Simulation summary

formula  space group  system  theory  remark  result
Co4Rh5Zn  P4/mmm  +2% [100] uniaxial strain, lateral dimensions fixed  PET-OMat-S (machine-learned potential)  -  strain energy 4.112 meV per atom; uniaxial tensile stress (negative in compression) 5.032 GPa
phenacite-type Ge3N4  -  +2% (11-20) biaxial strain  MACE-MPA-0+D3(BJ) (machine-learned potential)  -  strain energy 8.527 meV per atom; mean in-plane stress σ∥ (positive = tensile) 5.557 GPa
CoIn3  P42/mnm  +2.25% uniaxial strain along [110]  r2SCAN  -  strain energy 3.737 meV per atom; uniaxial tensile stress (negative in compression) 2.578 GPa
Ni3Pd3Sn2  P21/m  +3% [001]/[010] shear strain  PET-OMAD-S (machine-learned potential)  -  strain energy 2.291 meV per atom; shear stress τ 1.701 GPa
IrCoRhAl4  Amm2  -2% biaxial strain in the (001) plane  PET-OMat-S (machine-learned potential)  -  strain energy 12.26 meV per atom; mean in-plane stress σ∥ (positive = tensile) -7.111 GPa
La2Cu2O5  Pbam  -2.4% (001) biaxial strain  r2SCAN  doubtful  strain energy 12.27 meV per atom
PbSnTeSe  Pmm2  -1.5% [100] uniaxial strain, lateral dimensions fixed  PBEsol  -  strain energy 1.741 meV per atom; uniaxial tensile stress (negative in compression) -1.162 GPa
YScAu2Cd2  P4/mmm  -1.5% (110) biaxial strain  SevenNet-0 (machine-learned potential)  -  strain energy 4.053 meV per atom; mean in-plane stress σ∥ (positive = tensile) -2.087 GPa
NiAgCu2  P2/m  -1% (100) biaxial strain  SevenNet-0 (machine-learned potential)  -  strain energy 1.842 meV per atom; mean in-plane stress σ∥ (positive = tensile) -2.303 GPa
Nb5Ag2  I4/mmm  +2.4% (110) biaxial strain  PET-OMat-S (machine-learned potential)  -  strain energy 9.123 meV per atom; mean in-plane stress σ∥ (positive = tensile) 3.224 GPa
Nb2VNi  Ama2  -1.6% uniaxial strain along [010]  PET-MAD-S 1.6 (machine-learned potential)  -  strain energy 1.771 meV per atom; uniaxial tensile stress (negative in compression) -2.408 GPa
TiSn3S7Se  R3m  +1% uniaxial strain along [0001]  r2SCAN  -  strain energy 0.555 meV per atom; uniaxial tensile stress (negative in compression) 0.857 GPa